{"formula": "SmPdSb2", "sg": "P4/nmm, #129", "xc": "r2SCAN", "remark": "4f moments left out", "magnetization M [μB per atom]": 0.00}